Simulation summary

RPBE//rev-vdW-DF2 gives C$_{2}$H$_{5}$(ads) → CH$_{3}$(ads) + CH$_{2}$(ads) on Mo$_{5}$Si$_{3}$(110) with Si termination (remark: not checked against measurements) a reaction energy with each species adsorbed separately of 0.18 eV.

HISS gives the N_O defect in a-Ga-Zn-O (Ga/Zn = 2/1) (O site with bonds to Ga (1.84, 1.88 Å) and Zn (1.96 Å) before defect formation, ε$_{F}$ at the CBM, μ = ½E(N$_{2}$) and ½E(O$_{2}$)) (remark: a learned potential made the glass; not checked against measurements, and a related check on crystals missed; a single hole may be bound too weakly; one site in one model) a charged-state formation energy (q = 0) of 4.89 eV.

transition-state theory on ωB97M-V//r2SCAN+rVV10 gives tetrakis(dimethylamido)hafnium adsorbed on a full inhibitor layer of aniline (bound by aniline + OH* → C6H6N* + H2O; 4.5 per nm²), less one molecule per cell, on amorphous Al$_{2}$O$_{3}$ with 7.2 OH/nm² (1.11 nm² supercell, gas pressure 10 Pa) (remark: not checked against measurements; one patch of a glass that a learned potential made; the slab has a lower form; with estimated vibrations) a log10 of the equilibrium fractional coverage by the intact molecule at 250 °C, ignoring reactions of -8.0.

HSE06 on r2SCAN geometries predicts that a Zn atom (neighbours O at 1.93, 1.96, 2.05 and 2.18 Å; nearest metal Ga at 2.78 Å; 3.12 Å from the defect) at interstitial H (charge +1; as a hydroxyl; nearest metals In at 2.6 Å, In at 2.7 Å, Ga at 3.0 Å, Ga at 3.1 Å and Zn at 3.1 Å) in amorphous InGaZnO4 of low density (5.24 g/cm³) (remark: such values missed their lab check; a learned potential made the glass) has a zinc-67 quadrupolar coupling C_Q of -30.6 MHz and a η (EFG) of 0.46.

CCSD(T)//ωB97X-D3(BJ) predicts that the gas-phase dissociative electron attachment e⁻ + AlMe2(NCO) → AlMe2 + NCO⁻ (remark: not checked against measurements) has a thermodynamic threshold energy at 0 K of 1.92 eV.

r²SCAN predicts that Ta at the Σ13 (431)[-111] symmetric tilt grain boundary in bcc Mo (substituting for Mo 2.9 Å from the boundary plane, one solute atom per 1.01 nm²) (remark: this method missed its lab check) has an energy of the segregated solute minus that of the solute on a substitutional site in bulk Mo of 0.11 eV.

r2SCAN-D4/SMD//B3LYP-D4 predicts that the solution-phase reaction Br$_{2}$ + GaCl$_{2}$(PH$_{2}$)(H$_{2}$O) → PH$_{2}$Br + GaBrCl$_{2}$(H$_{2}$O) (solvent: water) (solutes in molecular (undissociated) form, 1 M in pure water, implicit solvation only) (remark: checked against only a few measurements) has a free-energy change ΔG from reactants to products at 25 °C of -188.1 kJ/mol.

transition-state theory on r2SCAN+rVV10 predicts that the reaction NH3(g) → NH2* + H* (dissociative adsorption; NH2 goes to the Ga atom and H to the N atom) at two bonded surface atoms (bare Ga and bare N) on adsorbate-free GaN(10-10) (1.32 nm² supercell) (remark: this method missed its lab check on barriers) has a log10(k/s⁻¹) from the adsorbed state at 700 °C of 9.4, a log10(k/s⁻¹) from the adsorbed state at 900 °C of 10.1 and a log10(k/s⁻¹) from the adsorbed state at 1100 °C of 10.6.

HSE gives substitutional La on the Hf site in hafnium zirconate (No. 7) (polar orthorhombic phase, Hf and Zr in alternate (001) planes, charge +1, spin 1, about C1 symmetry, nucleus: Hf with 7 O at 2.02 to 2.25 Å, 7.2 Å from the atom with the most spin) (remark: a lower, rearranged state exists; the defect's images may have set the spin's place; the isotropic part lacks core polarization) a principal component of A(¹⁷⁷Hf) with the smallest absolute value of -11.7 MHz, a ¹⁷⁷Hf HFC principal value A$_{ii}$ (second largest in magnitude) of -12.6 MHz and a ¹⁷⁷Hf HFC principal value A$_{ii}$ (greatest in magnitude) of -13.5 MHz.

r2SCAN-D4//ωB97X-D3(BJ) predicts that the gas-phase dissociative ionization e⁻ + AlH(OEt) → AlH⁺ + OEt + 2 e⁻ (remark: not checked against measurements; a structure keeps a stray imaginary mode) has a thermodynamic threshold energy at 0 K of 11.55 eV.

a collision-limit estimate on ωB97M-V//PBE0-D3(BJ) predicts that the gas-phase reaction GaCl2(SMe) → GaCl2 + SMe (remark: not checked against measurements) has a maximum possible log10 k∞ at 200 °C, k∞ in s⁻¹ of -16.2, a maximum possible log10 k∞ at 300 °C, k∞ in s⁻¹ of -10.1 and a maximum possible log10 k∞ at 400 °C, k∞ in s⁻¹ of -5.9.

RPBE//rev-vdW-DF2 predicts that the Ti(CH3)Cl3* + AlCl3* ⟶ Ti(CH3)Cl2* + AlCl4* step at the Al-terminated γ-TiAl (110) slab (remark: this method puts whole depositions too far uphill; may include the slab's own magnetism) has a reaction energy with each species adsorbed separately of 0.70 eV.